Computed values

Q: What does r2SCAN give for the Cu3Ni2Pt (010) surface (Cm, #8) (3.9 Å film) (remark: doubtful)?
A: The vacuum work function is 4.55 eV.

Q: What does PBEsol give for the ZrSc2YSb2 (100) surface (I4mm, #107) (6.2 Å film)?
A: The vacuum work function is 3.35 eV.